When Sc4Sb3Se (space group Cmmm) is calculated with DFT-r2SCAN, the formation enthalpy is -1.29 eV atom⁻¹. When HfNbO4 (space group I41md) is calculated with DFT-r2SCAN, the formation enthalpy is -3.21 eV atom⁻¹. We ran DFT-r2SCAN on the Mg-Ga compound MgGa5 (space group P-62m) and found that its formation enthalpy is 0.07 eV atom⁻¹. We ran DFT-r2SCAN on the cesium magnesium tin phosphide Cs2Mg3SnP4 (space group Cm) and found that its formation enthalpy is -0.66 eV atom⁻¹. When the magnesium mercury sulfide Mg2HgS3 (space group Cmc21) is calculated with DFT-r2SCAN, the formation enthalpy is -1.17 eV atom⁻¹. When Cu2MgSiTe4 (space group I-42m) is calculated with DFT-r2SCAN, the formation enthalpy is -0.34 eV atom⁻¹. When NaSr4B3N6 (space group Im-3m) is calculated with DFT-r2SCAN, the formation enthalpy is -1.26 eV atom⁻¹. When Ge4Te3S (space group R3m) is calculated with DFT-r2SCAN, the formation enthalpy is -0.03 eV atom⁻¹. When K8As2Te (space group R-3m) is calculated with r2SCAN+rVV10, the formation enthalpy is -0.66 eV atom⁻¹. We ran DFT-r2SCAN on LaRhGa2 (space group Cmcm) and found that its formation enthalpy is -0.81 eV atom⁻¹. When HfW2O8 (space group C2/c) is calculated with r2SCAN+rVV10, the formation enthalpy is -2.73 eV atom⁻¹. When the indium aluminum oxide InAlO3 (space group P63/mmc) is calculated with r2SCAN+rVV10, the formation enthalpy is -2.61 eV atom⁻¹. When the magnesium indium nitride MgIn2N2 (space group R-3m) is calculated with r2SCAN+rVV10, the formation enthalpy is -0.40 eV atom⁻¹. When TiNi2B4 (space group Immm) is calculated with DFT-r2SCAN, the formation enthalpy is -0.58 eV atom⁻¹. We ran r2SCAN+U on the magnesium manganese oxide Mg2Mn3O8 (space group P63mc) and found that its formation enthalpy is -2.25 eV atom⁻¹. We ran DFT-r2SCAN on GaNb3O9 (space group Pmc21) and found that its formation enthalpy is -2.65 eV atom⁻¹.